{"formula": "rhombohedral Bi2Te2S", "sg": "R3m, no. 160", "xc": "r2SCAN+rVV10", "per-axis rms displacement of Bi atoms from equilibrium at 298 K [Å]": 0.118, "per-axis rms displacement of Te atoms from equilibrium at 298 K [Å]": 0.106, "per-axis rms displacement of S atoms from equilibrium at 298 K [Å]": 0.113}